Calculated properties

Q: What does r2SCAN+rVV10 on rescaled PBEsol geometries give for the In impurity on the (111) surface of cubic Al in No. 225 (unreconstructed, with the B step (close-packed, with a triangular microfacet), on the vicinal (332) surface with terraces 13.1 Å wide, one In per 8.5 Å of step) (remark: this method missed its lab check)?
A: The binding energy to the step (from its best terrace site to its best step site, positive if it gathers at steps) is 0.33 eV, the change in the step energy per length (on moving the In from the terrace to the step) is -39 meV/Å, the log10 of the ratio of its best step site's occupancy to its best terrace site's (dilute Boltzmann estimate at 25 °C) is 5.6, the log10 of the ratio of its best step site's occupancy to its best terrace site's (dilute Boltzmann estimate at 200 °C) is 3.5 and the log10 of the ratio of its best step site's occupancy to its best terrace site's (dilute Boltzmann estimate at 400 °C) is 2.5.

Q: What does RPBE on rescaled PBEsol geometries give for the Mn impurity on the (0001) surface of hexagonal Ru in No. 194 (unreconstructed, with the A step (close-packed, with a square microfacet), on the vicinal (01-19) surface with terraces 10.5 Å wide on average, between A and B steps in turn, one Mn per 8.1 Å of step) (remark: the same calculation in r2SCAN+rVV10 missed its lab check; a single point with large forces left, so relaxing it would change the energy)?
A: The binding energy to the step (from its best terrace site to its best step site, positive if it gathers at steps) is 0.21 eV, the change in the step energy per length (on moving the Mn from the terrace to the step) is -26 meV/Å, the log10 of the ratio of its best step site's occupancy to its best terrace site's (dilute Boltzmann estimate at 25 °C) is 3.6, the log10 of the ratio of its best step site's occupancy to its best terrace site's (dilute Boltzmann estimate at 200 °C) is 2.2 and the log10 of the ratio of its best step site's occupancy to its best terrace site's (dilute Boltzmann estimate at 400 °C) is 1.6.

Q: What does RPBE on rescaled PBEsol geometries give for the Ag impurity on the (111) surface of cubic Ir in No. 225 (unreconstructed, with the B step (close-packed, with a triangular microfacet), on the vicinal (332) surface with terraces 12.5 Å wide, one Ag per 8.1 Å of step) (remark: the same calculation in r2SCAN+rVV10 missed its lab check; a single point with large forces left, so relaxing it would change the energy)?
A: The binding energy to the step (from its best terrace site to its best step site, positive if it gathers at steps) is 0.30 eV, the change in the step energy per length (on moving the Ag from the terrace to the step) is -36 meV/Å, the log10 of the ratio of its best step site's occupancy to its best terrace site's (dilute Boltzmann estimate at 25 °C) is 5.1, the log10 of the ratio of its best step site's occupancy to its best terrace site's (dilute Boltzmann estimate at 200 °C) is 3.2 and the log10 of the ratio of its best step site's occupancy to its best terrace site's (dilute Boltzmann estimate at 400 °C) is 2.3.

Q: What does RPBE on rescaled PBEsol geometries give for adsorbed O* on the (100) facet of cubic TiN in No. 225 (unreconstructed, with the step along [010], on the vicinal (501) surface with terraces 10.5 Å wide, one O per 8.4 Å of step) (remark: the same calculation in r2SCAN+rVV10 missed its lab check; a single point with large forces left, so relaxing it would change the energy)?
A: The binding energy to the step (from its best terrace site to its best step site, positive if it gathers at steps) is 1.17 eV, the change in the step energy per length (on moving the O from the terrace to the step) is -137 meV/Å, the log10 of the ratio of its best step site's occupancy to its best terrace site's (dilute Boltzmann estimate at 25 °C) is 19.8, the log10 of the ratio of its best step site's occupancy to its best terrace site's (dilute Boltzmann estimate at 200 °C) is 12.5 and the log10 of the ratio of its best step site's occupancy to its best terrace site's (dilute Boltzmann estimate at 400 °C) is 8.8.

Q: What does r2SCAN+rVV10 on rescaled PBEsol geometries give for the solute Sn on the (111) surface of Co in Fm-3m (unreconstructed, with the B step (close-packed, with a triangular microfacet), on the vicinal (332) surface with terraces 11.3 Å wide, one Sn per 7.3 Å of step) (remark: this method missed its lab check)?
A: The binding energy to the step (from its best terrace site to its best step site, positive if it gathers at steps) is 0.45 eV, the change in the step energy per length (on moving the Sn from the terrace to the step) is -61 meV/Å, the log10 of the ratio of its best step site's occupancy to its best terrace site's (dilute Boltzmann estimate at 25 °C) is 7.6, the log10 of the ratio of its best step site's occupancy to its best terrace site's (dilute Boltzmann estimate at 200 °C) is 4.8 and the log10 of the ratio of its best step site's occupancy to its best terrace site's (dilute Boltzmann estimate at 400 °C) is 3.4.